DFT results

* diamond cubic Si (Fd-3m), interstitial H next to interstitial N, in its lowest form at each charge: DFT-HSE06 (remark: it may have changed its form) E_f(ε) − E_f(0) for charge state q = 0, biaxial strain ε = -2% in the (001) plane, most favorable orientation 206 meV